{"formula": "ordered Ga0.75Al0.25N", "sg": "P3m1, #156", "case": "-2.25% uniaxial strain along [0001]", "xc": "revTPSS", "computed band-gap energy [eV]": 2.14, "expt.": "Ga0.75Al0.25N (alloy): optical gap 4.2 eV (film, nanostructure, 10 K, approximate absorption edge, waveguide layer in GaN quantum dot heterostructure, photoluminescence excitation)"}
{"formula": "VTiP2", "sg": "Imm2, #44", "xc": "DFT (PBE)", "lattice parameter along the a axis [Å]": 3.198, "b [Å]": 3.262, "length of lattice vector c [Å]": 11.11, "crystallographic density Dx [g/cm3]": 4.609, "mean nearest-neighbor separation [Å]": 2.431, "minimum first-shell distance around P [Å]": 2.389}
{"formula": "Ga2SeTe2", "case": "ultrathin sheet", "xc": "PET-OMat-S (machine-learned potential)", "wavenumber of the lowest-lying optical phonon at the Brillouin zone centre (negative if imaginary) [cm-1]": -91.02}
{"formula": "LaNiAl", "sg": "Pnma", "xc": "DFT (PBE)", "net magnetization [μB per atom]": 0.00}
{"formula": "NiSi", "sg": "Pmmn, #59", "case": "-0.75% biaxial strain in the (001) plane", "xc": "DFT (PBE)", "electronic density of states near the Fermi level (within about 0.2 eV) [states/eV per atom]": 0.289, "mean magnitude of the group velocity on the Fermi surface [10⁵ m/s]": 5.822, "strain energy per atom [meV per atom]": 1.334, "average in-plane stress (σxx + σyy)/2 (tensile > 0) [GPa]": -2.397}
{"formula": "Al2RhRu", "sg": "P4/mmm, #123", "case": "-2% uniaxial strain along [110]", "xc": "MACE-MPA-0 (machine-learned potential)", "wavenumber of the lowest-lying optical phonon at the Brillouin zone centre (negative if imaginary) [cm-1]": 132.8}
{"formula": "GaRbF4", "sg": "I-4m2, #119", "xc": "DFT-LDA", "remark": "without LO-TO splitting", "highest Γ-point phonon frequency [cm-1]": 624}
{"formula": "Ni5Pt", "sg": "P2/m, #10", "case": "+2.25% uniaxial strain along [010], other dimensions held", "xc": "optB88-vdW", "electronic density of states near the Fermi level (within about 0.2 eV) [states/eV per atom]": 1.701, "spin polarisation near the Fermi level [%]": -75.42, "largest atomic spin magnetic moment [Bohr magnetons]": 0.701}
{"formula": "AlCuCo", "sg": "Imma, #74", "xc": "DFT (PBEsol)", "net magnetization [μB per atom]": 0.32}
{"formula": "ZnK6S4", "sg": "P6_3mc, #186", "case": "-1.5% uniaxial strain along [11-20]", "xc": "DFT (PBEsol)", "strain energy per atom [meV per atom]": 0.733, "uniaxial stress σ (positive in tension) [GPa]": -0.525}
{"formula": "hexagonal-diamond Ge", "sg": "P63/mmc", "xc": "GFN1-xTB (tight binding)", "elastic stiffness c44 [GPa]": 26.69, "Poisson's ratio (Voigt–Reuss–Hill average)": 0.320, "Vickers hardness predicted by an empirical model [GPa]": 4.326, "longitudinal sound velocity vl (polycrystalline) [km s⁻¹]": 4.669, "polycrystalline transverse sound velocity [km s⁻¹]": 2.405, "Debye temperature from elastic constants [K]": 276.6, "expt.": "Ge (Fd-3m): Poisson's ratio 0.26 (296 K), longitudinal speed of sound 5.41 km/s, transverse speed of sound 3.26 km/s; Ge (diamond, Fd-3m): Vickers hardness 780 kgf/mm²; Ge (phase not stated): Debye temperature 374 K (listed as high-temperature value)"}
{"formula": "Ga2CO", "sg": "P-6m2, #187", "xc": "DFT-LDA", "formation energy [eV per atom]": -0.50}